| formula | symmetry | case | functional | remark | highest-frequency Γ mode without LO–TO splitting [cm^-1] |
|---|---|---|---|---|---|
| RuLaBa₂O₆ | R3̄ | -1% uniaxial strain along [0001] | GGA-PBEsol | not the ground state; without LO-TO splitting | 730 |
| AuCu₄Hf | F4̄3m | - | GGA-PBEsol | without LO-TO splitting | 346 |
| ScAs₃Se₆ | R3m | on the lattice of ScSb3Se6 | PET-OMat-S+D3(BJ) (machine-learned potential) | without LO-TO splitting | 264 |
| WGe₅C₆ | C222 | at 12 GPa | GGA-PBEsol | without LO-TO splitting | 806 |
| RuNbSi | P6̄m2 | +3% biaxial strain in the (10-10) plane, other dimensions held | r²SCAN | without LO-TO splitting | 340 |
| BaVNiP2 | I-4m2 | - | r²SCAN | without LO-TO splitting | 410 |
| Sn₂Pb₃MgSe₆ | P3m1 | +3.6% shear strain between [11-20] and [1-100] | r²SCAN | without LO-TO splitting | 242 |
| PdO₂ | P3̄m1 | - | vdW-DF3-opt1 | without LO-TO splitting | 572 |